Calculated properties

Ca2AlSi2 (space group Immm); r2SCAN; permittivity at 633 nm (ε1): 0.67; permittivity at 633 nm (ε2): 15
NbNi₆Zn₅ (space group P2/m, no. 10); r2SCAN; permittivity at 633 nm (ε1): -1.0; permittivity at 633 nm (ε2): 27